DFT results

Task: estimate the transition-state theory on HSE06-D3(BJ)//r²SCAN+rVV10 result for the reaction O-H* + MoO2Cl2 → O-MoO2Cl* + HCl at a full inhibitor layer of acetylacetone (enol) (bound by Hacac + OH* → C5H7O2* + H2O; 0.7 per nm²) on methylated amorphous SiO2 (a model of SiOCH), with 2.8 Si-CH3 and 1.4 OH per nm² (1.45 nm² cell, gas at 10 Pa) (remark: not checked against measurements; one patch of a glass that a learned potential made; the slab may have a lower form; with estimated vibrations).
Answer: activation energy for reaction out of the adsorbed state from the Arrhenius equation at 400 °C 2.00 eV, log10 k_fwd (k_fwd in s⁻¹, adsorbed reactant) at 400 °C -2.6, base-10 logarithm of the reverse rate coefficient in s⁻¹ at 400 °C 4.3, log10 of the desorption rate constant of the gaseous product in s⁻¹ at 400 °C 12.8 and log10 of the reaction probability at 400 °C -15.1

Q: What does transition-state theory on r²SCAN+rVV10 give for the reaction Hf(OiPr)4 → C12H27HfO4* + H* (by C-H scission; Hf(OiPr)4 = tetraisopropoxohafnium) at a full inhibitor layer of acetic acid (bound by AcOH → C2H3O2* + ½ H2; 7.4 per nm²), less one molecule per cell, on bare W(110) slab (1.48 nm² cell, gas at 10 Pa) (remark: not checked against measurements; with estimated vibrations)?
A: The activation energy for reaction out of the adsorbed state from the Arrhenius equation at 250 °C is 2.15 eV, the lg(A/s⁻¹) for the forward reaction of the adsorbed reactant, T = 250 °C is 9.6, the log10 k_fwd (k_fwd in s⁻¹, adsorbed reactant) at 250 °C is -11.0, the base-10 logarithm of the reverse rate coefficient in s⁻¹ at 250 °C is 10.5 and the log10 of the reaction probability at 250 °C is -24.7.

Q: What does transition-state theory on optB88-vdW//r²SCAN+rVV10 give for the reaction Mo(CO)5* + H2 → Mo(CO)5(H2) (which leaves the surface) on amorphous Si3N4 with 4.3 NH2 and 4.3 NH per nm², carrying the product of Mo(CO)6 → Mo(CO)5* + CO (1.16 nm² cell, gas at 10 Pa) (remark: not checked against measurements; its edge-sharing tetrahedra may be unusually reactive; one patch of a glass that a learned potential made; the slab has a lower form)?
A: The activation energy for reaction out of the adsorbed state from the Arrhenius equation at 250 °C is 1.03 eV, the log10 k_fwd (k_fwd in s⁻¹, adsorbed reactant) at 250 °C is 1.7, the base-10 logarithm of the reverse rate coefficient in s⁻¹ at 250 °C is 9.6, the Ea for desorption of the gaseous product (Arrhenius, 250 °C) is 0.65 eV, the log10 of the desorption rate constant of the gaseous product in s⁻¹ at 250 °C is 12.0 and the log10 of the reaction probability at 250 °C is -10.7.